First-principles data

Formula	Symmetry	Functional	Result
LaYRuCu	F-43m	DFT (r2SCAN)	mean La Bader volume 21.4 Å^3; mean Y Bader volume 16.0 Å^3; mean Ru Bader volume 28.2 Å^3; mean Cu Bader volume 20.7 Å^3
CaFeV(P2O7)2	P1	r2SCAN+U	mean Ca Bader volume 13.3 Å^3; mean Fe Bader volume 10.3 Å^3; mean V Bader volume 6.8 Å^3; mean P Bader volume 2.8 Å^3; mean O Bader volume 16.0 Å^3
C7H8N4S	P21	r2SCAN+rVV10	mean C Bader volume 8.7 Å^3; mean H Bader volume 6.0 Å^3; mean N Bader volume 13.8 Å^3; mean S Bader volume 28.6 Å^3
TaW4Mo3	Pmmm	DFT (r2SCAN)	mean Ta Bader volume 14.2 Å^3; mean W Bader volume 17.1 Å^3; mean Mo Bader volume 15.2 Å^3
FeCoNi2	Cmmm	DFT (r2SCAN)	mean Fe Bader volume 10.3 Å^3; mean Co Bader volume 10.8 Å^3; mean Ni Bader volume 11.2 Å^3
Ce4Pd10In21	C2/m	DFT (r2SCAN)	mean Ce Bader volume 22.2 Å^3; mean Pd Bader volume 21.5 Å^3; mean In Bader volume 21.5 Å^3
Ca3Pd2Au2Ge4	Immm	DFT (r2SCAN)	mean Ca Bader volume 14.2 Å^3; mean Pd Bader volume 20.6 Å^3; mean Au Bader volume 30.1 Å^3; mean Ge Bader volume 21.7 Å^3
La8RuRhPt2	P2/m	DFT (r2SCAN)	mean La Bader volume 30.0 Å^3; mean Ru Bader volume 36.4 Å^3; mean Rh Bader volume 36.9 Å^3; mean Pt Bader volume 40.5 Å^3
Sc2AuGe2	P4/mbm	DFT (r2SCAN)	mean Sc Bader volume 11.6 Å^3; mean Au Bader volume 26.1 Å^3; mean Ge Bader volume 21.5 Å^3
La2PdSn	Amm2	DFT (r2SCAN)	mean La Bader volume 25.5 Å^3; mean Pd Bader volume 31.5 Å^3; mean Sn Bader volume 35.1 Å^3
C16H16Se4	P21/c	r2SCAN+rVV10	mean C Bader volume 12.0 Å^3; mean H Bader volume 6.2 Å^3; mean Se Bader volume 28.9 Å^3
Y2ScIn9	P4/mmm	DFT (r2SCAN)	mean Y Bader volume 17.2 Å^3; mean Sc Bader volume 13.4 Å^3; mean In Bader volume 26.6 Å^3
Ag2SnF6	P42/mnm	DFT (r2SCAN)	mean Ag Bader volume 20.8 Å^3; mean Sn Bader volume 9.4 Å^3; mean F Bader volume 15.8 Å^3
Sc4Mg3Fe	P4/mmm	DFT (r2SCAN)	mean Sc Bader volume 16.8 Å^3; mean Mg Bader volume 25.5 Å^3; mean Fe Bader volume 30.3 Å^3
YScAu6	Pmm2	DFT (r2SCAN)	mean Y Bader volume 13.5 Å^3; mean Sc Bader volume 10.5 Å^3; mean Au Bader volume 21.2 Å^3
YMg4S5	I4/mmm	DFT (r2SCAN)	mean Y Bader volume 14.4 Å^3; mean Mg Bader volume 5.8 Å^3; mean S Bader volume 29.7 Å^3
SrCo3Ge2	P63/mmc	DFT (r2SCAN)	mean Sr Bader volume 19.4 Å^3; mean Co Bader volume 13.1 Å^3; mean Ge Bader volume 21.6 Å^3
TiPdPt2	P4/mmm	DFT (r2SCAN)	mean Ti Bader volume 9.0 Å^3; mean Pd Bader volume 15.1 Å^3; mean Pt Bader volume 17.9 Å^3
LaFeNi3Cu	P-6m2	DFT (r2SCAN)	mean La Bader volume 20.0 Å^3; mean Fe Bader volume 12.6 Å^3; mean Ni Bader volume 14.2 Å^3; mean Cu Bader volume 12.8 Å^3
Ni3Be2Si2	R3m	DFT (r2SCAN)	mean Ni Bader volume 14.3 Å^3; mean Be Bader volume 2.2 Å^3; mean Si Bader volume 13.2 Å^3
Mn5Co6Si	Immm	DFT (r2SCAN)	mean Mn Bader volume 10.3 Å^3; mean Co Bader volume 12.0 Å^3; mean Si Bader volume 11.9 Å^3
AgNiF3	R-3c	r2SCAN+U	mean Ag Bader volume 17.8 Å^3; mean Ni Bader volume 8.4 Å^3; mean F Bader volume 11.6 Å^3
La3O2Se2	C2/m	DFT (r2SCAN)	mean La Bader volume 21.8 Å^3; mean O Bader volume 14.7 Å^3; mean Se Bader volume 33.5 Å^3
SrLaAgSe3	Pnma	r2SCAN+rVV10	mean Ag Bader volume 20.9 Å^3; mean Sr Bader volume 20.0 Å^3; mean La Bader volume 21.5 Å^3; mean Se Bader volume 33.8 Å^3
Y2Pd2O5	P42/m	DFT (r2SCAN)	mean Y Bader volume 12.1 Å^3; mean Pd Bader volume 15.3 Å^3; mean O Bader volume 11.4 Å^3
ZrSe2Br2	P-1	r2SCAN+rVV10	mean Zr Bader volume 13.0 Å^3; mean Se Bader volume 29.5 Å^3; mean Br Bader volume 33.2 Å^3
CaY3Ru	P21/m	DFT (r2SCAN)	mean Ca Bader volume 20.8 Å^3; mean Y Bader volume 30.2 Å^3; mean Ru Bader volume 39.2 Å^3
C34H28O16	P-1	r2SCAN+rVV10	mean C Bader volume 8.3 Å^3; mean H Bader volume 6.5 Å^3; mean O Bader volume 15.4 Å^3
BaPd2Au3	P6/mmm	DFT (r2SCAN)	mean Ba Bader volume 24.4 Å^3; mean Pd Bader volume 18.1 Å^3; mean Au Bader volume 21.5 Å^3
ordered RbAlSn0.5Si0.5	P4mm	DFT (r2SCAN)	mean Rb Bader volume 31.2 Å^3; mean Al Bader volume 13.2 Å^3; mean Sn Bader volume 45.8 Å^3; mean Si Bader volume 42.7 Å^3
RaGaSiH	P3m1	DFT (r2SCAN)	mean Ra Bader volume 30.4 Å^3; mean Ga Bader volume 19.4 Å^3; mean Si Bader volume 30.3 Å^3; mean H Bader volume 8.3 Å^3
Sr2CaLaS4	P2/m	r2SCAN+rVV10	mean Sr Bader volume 18.6 Å^3; mean Ca Bader volume 13.8 Å^3; mean La Bader volume 22.1 Å^3; mean S Bader volume 32.7 Å^3